Computed values

trigonal Rh5Ni (space group P-3m1, no. 164) | r2SCAN (remark: doubtful: it includes the strain energy of another functional's geometry) | energy of formation: 0.04 eV per atom
orthorhombic B2PN (space group Amm2, no. 38) | LDA | energy of formation: -0.34 eV per atom
tetragonal Ta3Ni4 (space group I4/mmm, no. 139) | OFR2 (remark: doubtful: it includes the strain energy of another functional's geometry) | energy of formation: -0.28 eV per atom
tetragonal UNi2Si2 (space group P4/nmm, no. 129) | HSE06 (remark: not the ground state; doubtful: it includes the strain energy of another functional's geometry) | energy of formation: -0.83 eV per atom